DFT results

- free-standing (011) slab of monoclinic (P21/c) HfO$_2$ with 8 cation layers, surface cell: 2 × 1, adsorbates: none: r²SCAN+rVV10 (remark: not checked against measurements) mean metal–ligand bond distance ⟨d⟩ in metal layer 1 numbered from the surface and averaged over the two faces 2.062 angstrom, mean metal–ligand bond distance ⟨d⟩ in metal layer 2 numbered from the surface and averaged over the two faces 2.120 angstrom, mean metal–ligand bond distance ⟨d⟩ in metal layer 3 numbered from the surface and averaged over the two faces 2.123 angstrom, mean metal–ligand bond distance ⟨d⟩ in metal layer 4 numbered from the surface and averaged over the two faces 2.127 angstrom
- unsupported (100) nanosheet comprising 8 cationic layers of t-ZrO$_2$ (P42/nmc), Miller indices referred to a 3.6 × 3.6 × 5.2 Å cell, NH substituted for O, 1 per 37 Å² surface cell on each side: r²SCAN+rVV10 (remark: not checked against measurements; it may have no barrier to the lower form; only metastable) mean metal–ligand bond distance ⟨d⟩ in metal layer 1 numbered from the surface and averaged over the two faces 2.131 angstrom, mean metal–ligand bond distance ⟨d⟩ in metal layer 2 numbered from the surface and averaged over the two faces 2.155 angstrom, mean metal–ligand bond distance ⟨d⟩ in metal layer 3 numbered from the surface and averaged over the two faces 2.187 angstrom, mean metal–ligand bond distance ⟨d⟩ in metal layer 4 numbered from the surface and averaged over the two faces 2.171 angstrom